compound & symmetry & theory & result & lab value \\
\hline
HgF2 & Fm-3m & r2SCAN & ΔH_f -1.6 eV atom⁻¹ & formation enthalpy = -422.6 kJ/mol (fluorite (C1), 298.15 K) \\
ZrGa & Pnma, no. 62 & r2SCAN & net spin moment 0.0 μ_B/atom & - \\